compound; symmetry; system; method; remark; result
CaGeTe2; P4/mmm; -; optB88-vdW; -; average electron effective mass 0.11 m0
AlSrBa2O; P4/mmm; -; MACE-MPA-0 (machine-learned potential); -; cell volume per atom 31.4 Å3/atom
SrHOI; P63mc; -; mBEEF; doubtful: it includes the strain energy of another functional's geometry; E_f -2.06 eV per atom
PdSr2H4; I4/mmm; on the lattice of Ca2PdH4; rSCAN; -; theoretical direct band gap 1.510 eV
ordered SnTaTe0.25Se0.75; I4mm; -2% biaxial strain in the (001) plane; HSE06+D3(BJ); -; "DOS within ~0.4 eV of EF 0.487 states/eV per atom; mean in-plane stress (negative in compression) -0.986 GPa"
CaBa2Sb2; P-3m1; on the lattice of Ba2SrSb2; r²SCAN; -; "elastic modulus C33 43.42 GPa; elastic modulus C44 15.44 GPa; Poisson's ratio νH in the Hill approximation 0.380; vL (polycrystal) 2.788 km/s; polycrystalline shear wave velocity 1.226 km/s; Debye temperature from elastic constants 117.5 K"
Ni4RuPt3; Pmm2; -; GGA-PBEsol; -; cell volume per atom 12.7 Å3/atom
Ag4Ga4Se7Te; P3m1; on the lattice of In4Ga4Se7Te; vdW-DF-cx; -; DOS within ~0.4 eV of EF 0.698 states/eV per atom
HfTaRu2O8; C2/m; -; r²SCAN; -; "DOS within ~0.4 eV of EF 0.344 states/eV per atom; DOS spin polarization near EF -88.40 %; largest atomic spin magnetic moment 1.165 μB"
KAsO3; Immm; -; GGA-PBEsol; -; theoretical direct band gap 3.251 eV
SnMo3S7Te; P3m1; +3% shear strain between [1-100] and [0001]; PET-OMat-S+D3(BJ) (machine-learned potential); -; "E_strained − E_unstrained 0.679 meV per atom; shear component of the stress tensor 0.379 GPa"
CaCoIn2; Cmcm; -; vdW-DF; -; DOS within ~0.2 eV of EF 0.824 states/eV per atom